Calculated properties

According to rev-vdW-DF2, phenol adsorbed on Ru(0001), with a quarter layer of O in hcp hollows (2×2) (coverage 0.99 per nm², intact) has a shortest bond from adsorbate C to surface Ru of 2.21 Å.